First-principles data

formula & symmetry & theory & remark & energy of mixing from Ba3Au4In2 and Ba3Ag4In2 in the C2/m structure [meV/atom] \\
\hline
Ba₃Ag₂Au₂In₂ & Cm, monoclinic & TM & doubtful: it includes the strain energy of another functional's geometry & -4.763 \\